r²SCAN+rVV10 predicts that the ligand transfer F* + Ga(NMe2)3 → NMe2* + GaF(NMe2)2, which hands NMe2 to a top Zr atom (originally bonded to 6 F) on (-111) surface of β-ZrF4 (1.80 nm^2 surface supercell) (remark: this method missed its lab check on barriers; a higher saddle may lie on the way; a lower path may exist) has an activation barrier relative to the adsorbed state of 0.81 eV, an energy of the transition state relative to the isolated reactants of -0.83 eV and a reverse barrier from the adsorbed products of 0.24 eV.
HSE06-D3(BJ)//r²SCAN+rVV10 gives the reaction N-GaMe2* + N2H4 → N-GaMe(NHNH2)* + CH4 (co-reactant's ligand exchange; following N-H* + GaMe3 → N-GaMe2* + CH4; the grafted Ga is bonded to one N and one NH2 of the surface) on β-Si3N4(0001) terminated with 6.0 NH2 and 6.0 NH groups per nm² (slab area 1.50 nm² per cell) (remark: r2SCAN+rVV10 missed its lab check on barriers) an energy barrier relative to the adsorbed reactants of 1.57 eV, a ΔE‡ relative to separated reactants of 1.01 eV and a backward barrier from an intermediate of 2.03 eV.
r²SCAN+rVV10 gives the etch step (*Ge)GeF3 + H2O(g) → *GeH + GeF3(OH)(g) (H2O breaking the last Ge-Ge back bond) on Ge(111), with one H on each top Ge atom (1.25 nm² cell) (remark: this method missed its lab check on barriers) an activation barrier relative to the adsorbed reactants of 2.18 eV, an E(TS) − E(separated reactants) of 1.79 eV, a reverse barrier from the adsorbed products of 1.40 eV and an overall activation barrier including desorption (largest uphill energy difference from any state to a later one) of 2.18 eV.
RPBE//r²SCAN+rVV10 gives the reaction CH3* + H* → CH4(g) (recombinative desorption) at an adatom and the nearest rest atom (N-CH3 and In-H) on otherwise H-covered InN(0001)-(2×2) N-adatom surface (periodic surface cell, 1.30 nm²) (remark: r2SCAN+rVV10 missed its lab check on barriers; a lower path may exist) a forward activation energy of 3.83 eV and a reverse barrier from the adsorbed products of 2.78 eV.
rev-vdW-DF2//r²SCAN+rVV10 predicts that the reaction OH* + tBuOH → OtBu* + H2O (surface group's replacement) on hydroxylated anatase TiO2(001), with 4.7 terminal OH per nm² (1.28 nm² cell) (remark: not checked against measurements) has an activation barrier relative to the adsorbed state of 0.46 eV, an apparent activation energy (TS relative to the separated reactants) of -0.42 eV, a reverse barrier from the adsorbed products of 0.15 eV and an overall barrier height, largest energy difference between any state and a later, higher one, counting desorption of 0.52 eV.
ωB97M-V//r²SCAN+rVV10 gives the reaction H2(g) + Cl* → H* + HCl(g) (exchange with a surface group; the two bonds swap partners) at a surface Si atom on otherwise H-saturated 3C-SiC(001)-2×1 slab (neighbouring Si atom carrying H, lateral cell area 1.52 nm²) (remark: not checked against measurements) an activation barrier relative to the adsorbed state of 2.24 eV, an apparent activation energy (TS relative to the separated reactants) of 2.20 eV and a reverse barrier from the adsorbed products of 1.56 eV.
rev-vdW-DF2//r²SCAN+rVV10 gives the ligand transfer F* + SiH4 → H* + SiH3F, which hands H to a top Hf atom (originally bonded to 5 F and 3 O) on fluorinated monoclinic HfO2(-111), with 18.3 F per nm² (1.31 nm² cell) (remark: r2SCAN+rVV10 missed its lab check on barriers; the starting site has a lower form; the surface is metastable, as it has a lower form) an activation barrier relative to the adsorbed state of 1.07 eV, an energy of the transition state relative to the isolated reactants of 0.86 eV and a reverse barrier from the adsorbed products of 0.04 eV.
r²SCAN+rVV10 predicts that the etch step (*O)2SiF2 + HF(g) + NH3(g) → (*O)SiF3 + *OH + NH3(g) (HF breaking the Si-O back bond, with NH3 as the proton's relay) on hydroxylated α-quartz SiO2(0001) with 9.7 geminal silanols per nm² (1.44 nm^2 surface supercell) (remark: this method missed its lab check on barriers; a barrierless path may exist; a higher saddle may lie on the way; the saddle covers only a later part of the step) has an activation barrier relative to the adsorbed state of 0.96 eV and an energy of the transition state relative to the isolated reactants of -0.60 eV.
RPBE//r²SCAN+rVV10 gives the etch step *Pd + *Br → PdBr(g) (the Pd is an adatom, and takes Br from the terrace) on Pd(111) + 1.0 Br nm⁻² (terrace) (1.05 nm^2 surface supercell) (remark: not checked against measurements; a higher saddle may lie on the way; its electronic state is in doubt) a barrier height of 0.15 eV and a reverse barrier from the adsorbed products of 0.12 eV.
rev-vdW-DF2//r²SCAN+rVV10 gives the etch step CCl4(g) → CCl3 (on 2 Al) + Cl (on 1 Al), where the CCl3 is held only through its Cl, with no bond from its C to the surface (CCl4 breaking its C-Cl bond) on clean AlN(10-10) surface (supercell cross-section 0.93 nm²) (remark: not checked against measurements) an activation barrier relative to the adsorbed reactants of 0.24 eV and an E(TS) − E(separated reactants) of -0.68 eV.
rev-vdW-DF2//r²SCAN+rVV10 predicts that the reaction O-GaEt2* + H2O → O-GaEt(OH)* + C2H6 (co-reactant's ligand exchange; following O-H* + GaEt3 → O-GaEt2* + C2H6; the grafted Ga is bonded to one O and one OH of the surface) on hydroxylated bixbyite In2O3(111) with 3.4×10¹⁴ cm⁻² bridging OH groups (periodic surface cell, 1.78 nm²) (remark: r2SCAN+rVV10 missed its lab check on barriers; a higher saddle may lie on the way; the barrier may be largely the molecule's release from another site) has an activation barrier relative to the adsorbed state of 1.23 eV, an apparent activation energy (TS relative to the separated reactants) of 0.27 eV and a reverse barrier from the adsorbed products of 1.28 eV.
r²SCAN on r²SCAN+rVV10 geometries gives the reaction Si-H + HCl → Si-Cl + H2 of one molecule with one Si-H bond in amorphous hydrogenated silicon carbonitride (a-SiCN:H) containing 21 at.% hydrogen (Si46N32C26H28 model) (at the bond site of the lowest-energy saddle point identified) (remark: barely checked against measurements; the glass is a bond-switching model; this glass's gap and easiest reactions may be those of defects; probably about 0.2 eV too low, to judge by coupled cluster on molecules) an activation energy relative to the molecule's lowest-energy state next to the bond of 1.03 eV.
rev-vdW-DF2//r²SCAN+rVV10 predicts that the reaction Si-H* + SiH2(NMe2)2 → Si-SiH2(NMe2)* + HNMe2 (ligand exchange on a hydrogen-ended surface) on H:Si(100)-2×1 with both atoms of every dimer singly terminated (slab area 1.18 nm² per cell) (remark: not checked against measurements; a higher saddle may lie on the way) has an energy barrier relative to the adsorbed reactants of 0.92 eV, a ΔE‡ relative to separated reactants of 0.40 eV and a backward barrier from an intermediate of 0.36 eV.
PBE0-D3(BJ) on r²SCAN+rVV10 geometries gives the reaction Si-O + NH3 → Si-NH2 + H-O of one molecule with one Si-O bond in a-CaMgSi2O6 (at one 1.6 Å bond picked as typical, with the attacked Si bonded to 4 O, and the leaving O to 1 Si, 1 Mg and 1 Ca at angles of 118° and 144° to the bond) (remark: barely checked against measurements; a learned potential made the glass; other bonds change too; probably about 0.2 eV too low, to judge by coupled cluster on molecules; the search is unsure in glasses with a metal; includes the molecule's move from another atom, where it may react more easily; leaves out any barrier to the bond's final parting) an activation energy relative to the molecule's lowest-energy state next to the bond of 1.45 eV.
RPBE//r²SCAN+rVV10 predicts that the reaction N-H* + TiCl4 → N-TiCl3* + HCl (first ligand exchange) on GaN(10-10) slab whose top Ga atoms each carry one NH2 and whose top N atoms each carry one H (slab area 0.99 nm² per cell) (remark: r2SCAN+rVV10 missed its lab check on barriers; a higher saddle may lie on the way) has a highest minimum-to-saddle barrier of 0.78 eV, a ΔE‡ relative to separated reactants of 0.60 eV, a backward barrier from an intermediate of 0.62 eV and a largest energy rise from any state to any later state along the reaction coordinate, including product desorption of 0.78 eV.
RPBE//r²SCAN+rVV10 gives the reaction Zr(NEtMe)4 → Zr(NEtMe)3* + NEtMe* (dissociative adsorption) on bare α-Al2O3(0001) (1.37 nm² cell) (remark: r2SCAN+rVV10 missed its lab check on barriers) an energy barrier relative to the adsorbed reactants of 0.59 eV, a ΔE‡ relative to separated reactants of -1.97 eV and a reverse activation barrier E_a,r of 0.15 eV.